First-principles data

## reaction in which H2O2 in water oxidizes the indium–phosphorus bond of the InP model cluster In(OH)2(H2O)-PH2, 1 M etchant, +2 explicit H2O, multi-step oxidation
r²SCAN-D4/SMD//B3LYP-D4 results
remark: this method missed its lab check; includes the metal's uptake of water; the metal may hold too few waters
free energy of the fourth transition state (forming the In–O bond) with respect to the isolated reactants at 25 °C: -321.1 kJ/mol
Gibbs energy of the fourth intermediate relative to the separated reactants (with the bond whole and a new group other than water on the metal after the oxidant has split, 25 °C): -327.1 kJ/mol
free energy of TS5 (2 H transfers) relative to isolated reactants at 25 °C: -314.4 kJ/mol
Gibbs energy of the fifth intermediate relative to the separated reactants (with the bond whole and a new group other than water on the metal after the oxidant has split, 25 °C): -331.2 kJ/mol
Gibbs energy of the sixth transition state relative to the separated reactants (In-P breaks and H transfer, 25 °C): -278.2 kJ/mol
free energy of the product complex with respect to the isolated reactants at 25 °C: -432.9 kJ/mol

## polar o-HfO2 co-doped on the cation sublattice with Y (12.5%) and Mo (6.25%), stress-free, Hf26Y4Mo2O64 SQS supercell, one configuration
r²SCAN results
remark: not checked against measurements
mean optical dielectric constant: 4.82